DFT results

At the HSE12 level, C₄MgSr (Cmmm) shows a calculated band gap of 3.68 eV.
According to HSE06, GeMg₄S₂Te₃ (Cm) has a calculated band gap of 0.70 eV.
According to PBEsol, KSrBi (F-43m) has a calculated band gap of 0.75 eV.
At the r2SCANh level, Br₅CaClMn (P1) shows a calculated band gap of 1.13 eV.
According to HSE06, O₅SnW (Cm) has a calculated band gap of 2.13 eV.
According to DD-RSH-CAM, In2GeBr2I2 (C2/m) has a calculated band gap of 1.68 eV.
At the HSE06 level, Al₂Au₃Zn (P4/mmm) (with the lattice vectors of Ni₃ZnAl₂) shows a calculated band gap of 0.00 eV.
According to PBEsol, Hf₂OSi (P6₃/mmc) (+0.5% (0001) biaxial strain) has a calculated band gap of 0.00 eV.
At the rev-vdW-DF2 level, InS (R-3m) (-3% biaxial strain in the (0001) plane, other dimensions held) shows a calculated band gap of 1.00 eV. In experiments on unstrained InS (β, orthorhombic, Pnnm), the band gap is 2.07 eV (indirect).
At the TASK level, Hg4SeSPo2 (I-4) shows a calculated band gap of 0.00 eV.
At the HSE06 level, SnGeO4 (I-4m2) (-2.4% biaxial strain in the (001) plane) shows a calculated band gap of 3.26 eV.
At the HSE06 level, AgAuLaMg (R3m) shows a calculated band gap of 0.00 eV.